Simulation summary

1. Na3InBi2 [P21/c]: r2SCAN+rVV10 net moment 0.00 μB per atom
2. SrInReO6 [P-31c]: r2SCAN net moment 0.00 μB per atom